| Formula | Symmetry | Case | Theory | Remark | Result | experiment |
|---|---|---|---|---|---|---|
| Al3Cu2PtZr3 | P-62m, hexagonal | (10-10) surface plane, thickness t = 22.7 Å | GAM | - | D(E) averaged from about 0.2 eV below to about 0.2 eV above E_F 0.663 states/eV per atom | - |
| SnAg2Au | I-4m2, tetragonal | - | DFT-r2SCAN | - | D(E) averaged from about 0.2 eV below to about 0.2 eV above E_F 0.209 states/eV per atom; avg. Fermi velocity v_F 10.70 10⁵ m/s | - |
| Al2CuPd2Y3Mg | Amm2, orthorhombic | - | HSEsol | - | D(E) averaged from about 0.2 eV below to about 0.2 eV above E_F 0.493 states/eV per atom | - |
| Al2AgV | P4/mmm, tetragonal | (110) surface plane, thickness t = 9.7 Å | DFT-r2SCAN | - | D(E) averaged from about 0.2 eV below to about 0.2 eV above E_F 0.356 states/eV per atom | - |
| AlAu2 | - | (110) slab, ~8 Å thick, outermost Al replaced by Ga | DFT-HSE06 | doubtful | D(E) averaged from about 0.2 eV below to about 0.2 eV above E_F 0.304 states/eV per atom | - |
| CuTlF3 | I4/mcm, tetragonal | - | r2SCAN+rVV10+SOC | - | D(E) averaged from about 0.2 eV below to about 0.2 eV above E_F 0.255 states/eV per atom | - |
| Y6BS5 | C2/m, monoclinic | (100) surface plane, thickness t = 9.4 Å | DFT-HSE06 | - | D(E) averaged from about 0.2 eV below to about 0.2 eV above E_F 0.279 states/eV per atom | - |
| MoNbSi | Pnma, orthorhombic | (001) surface plane, thickness t = 12.0 Å | HSE12s | - | D(E) averaged from about 0.2 eV below to about 0.2 eV above E_F 0.603 states/eV per atom | - |
| Mo3Nb2Ta | Cmmm, orthorhombic | (010) surface plane, thickness t = 4.6 Å | DFT-r2SCAN | - | D(E) averaged from about 0.2 eV below to about 0.2 eV above E_F 1.225 states/eV per atom | - |
| ZnSn2Bi | R3m | (11-20) surface, 4.4 Å film | DFT-PBEsol | doubtful | D(E) averaged from about 0.2 eV below to about 0.2 eV above E_F 0.276 states/eV per atom | - |
| Ag4SrGe2 | Cmmm, orthorhombic | (100) surface plane, thickness t = 4.4 Å | DFT-r2SCAN | - | D(E) averaged from about 0.2 eV below to about 0.2 eV above E_F 0.392 states/eV per atom | - |
| YTe2 | P4/nmm, tetragonal | (100) surface plane, thickness t = 11.0 Å | DFT-r2SCAN | doubtful | D(E) averaged from about 0.2 eV below to about 0.2 eV above E_F 0.418 states/eV per atom | - |
| FeMnLaSi2 | I-4m2, tetragonal | (100) surface plane, thickness t = 7.9 Å | DFT-HSE06 | - | D(E) averaged from about 0.2 eV below to about 0.2 eV above E_F 0.340 states/eV per atom; spin polarization around the Fermi energy 12.57 %; largest on-site spin moment 3.927 Bohr magnetons | - |
| Ir2HfSc | I4/mmm, tetragonal | (100) surface plane, thickness t = 4.4 Å | DFT-r2SCAN | - | D(E) averaged from about 0.2 eV below to about 0.2 eV above E_F 0.623 states/eV per atom | - |
| WTaCN | P-6m2, hexagonal | (11-20) surface plane, thickness t = 7.3 Å | HISS | - | D(E) averaged from about 0.2 eV below to about 0.2 eV above E_F 0.384 states/eV per atom | - |
| SrLa5Au6 | Cmmm | (010) surface, 7.9 Å film | r2SCAN+SOC | - | D(E) averaged from about 0.2 eV below to about 0.2 eV above E_F 0.854 states/eV per atom | - |
| Al5Ag4 | P-1, triclinic | (100) surface plane, thickness t = 16.1 Å | DFT-r2SCAN | - | D(E) averaged from about 0.2 eV below to about 0.2 eV above E_F 0.284 states/eV per atom | - |
| Nb4VMn5 | P4/mmm | (110) surface, 8.5 Å film | DFT-PBEsol | doubtful | D(E) averaged from about 0.2 eV below to about 0.2 eV above E_F 0.892 states/eV per atom; spin polarization around the Fermi energy -17.10 %; largest on-site spin moment 1.425 Bohr magnetons | - |
| SnHf4C2Se | P-6m2, hexagonal | (11-20) surface plane, thickness t = 5.0 Å | DFT-PBEsol | - | D(E) averaged from about 0.2 eV below to about 0.2 eV above E_F 0.653 states/eV per atom | - |
| CdCu2Nd2 | Cmmm, orthorhombic | - | DFT-HSE06 | - | D(E) averaged from about 0.2 eV below to about 0.2 eV above E_F 0.675 states/eV per atom; spin polarization around the Fermi energy 23.98 %; largest on-site spin moment 3.147 Bohr magnetons | - |
| Al2Fe3B2 | Cmmm, orthorhombic | - | DFT-PBEsol | - | D(E) averaged from about 0.2 eV below to about 0.2 eV above E_F 0.613 states/eV per atom; spin polarization around the Fermi energy 12.39 %; largest on-site spin moment 1.009 Bohr magnetons | - |
| Al2NiRu2Nb | Amm2, orthorhombic | (010) surface plane, thickness t = 8.4 Å | vdW-DF3-opt1 | - | D(E) averaged from about 0.2 eV below to about 0.2 eV above E_F 0.624 states/eV per atom | - |
| AlMoTi2 | - | (110) slab, ~14 Å thick, outermost Ti replaced by Nb | DFT-HSE06 | - | D(E) averaged from about 0.2 eV below to about 0.2 eV above E_F 0.515 states/eV per atom | - |
| Pt3U | P6_3/mmc, hexagonal | - | rVV10 | - | D(E) averaged from about 0.2 eV below to about 0.2 eV above E_F 1.286 states/eV per atom; spin polarization around the Fermi energy 74.28 %; largest on-site spin moment 1.540 Bohr magnetons | ordered moment 0.02 μB (single crystal, for U, approximate, neutron diffraction) |
| Ca2SrBa3 | P4/mmm, tetragonal | (110) surface plane, thickness t = 6.6 Å | DFT-PBEsol | - | D(E) averaged from about 0.2 eV below to about 0.2 eV above E_F 1.388 states/eV per atom | - |
| Mg4La2PtCu | Amm2 | - | DFT-PBEsol | - | D(E) averaged from about 0.2 eV below to about 0.2 eV above E_F 0.568 states/eV per atom; G_Hill 29.13 GPa; Young's modulus (Voigt–Reuss–Hill average) 74.87 GPa; Hill-averaged Poisson ratio 0.285; polycrystalline P-wave velocity 4.091 km/s; aggregate shear-wave velocity V_S 2.243 km/s | - |
| Pd5Ir | P-6m2, hexagonal | (11-20) surface plane, thickness t = 6.8 Å | DFT-HSE06 | - | D(E) averaged from about 0.2 eV below to about 0.2 eV above E_F 1.069 states/eV per atom | - |
| CrHfN | P4/nmm, tetragonal | (100) surface plane, thickness t = 4.6 Å | DFT-r2SCAN | doubtful | D(E) averaged from about 0.2 eV below to about 0.2 eV above E_F 0.416 states/eV per atom; spin polarization around the Fermi energy -25.79 %; largest on-site spin moment 3.299 Bohr magnetons | - |
| Zn2YGe2 | Cmcm, orthorhombic | (001) surface plane, thickness t = 6.0 Å | DFT-PBEsol | - | D(E) averaged from about 0.2 eV below to about 0.2 eV above E_F 0.620 states/eV per atom | - |
| Ga2AuSc3 | P4/mmm, tetragonal | (110) surface plane, thickness t = 7.2 Å | rev-vdW-DF2 | doubtful | D(E) averaged from about 0.2 eV below to about 0.2 eV above E_F 0.963 states/eV per atom | - |
| Ga2Au2Y | P4/nmm, tetragonal | (100) surface plane, thickness t = 6.4 Å | DFT-PBEsol | - | D(E) averaged from about 0.2 eV below to about 0.2 eV above E_F 0.754 states/eV per atom | - |
| CuPdSr2As4 | - | (110) slab, thickness ≈ 8 Å, indices referred to the ordered cell | optB88-vdW | - | D(E) averaged from about 0.2 eV below to about 0.2 eV above E_F 0.456 states/eV per atom | - |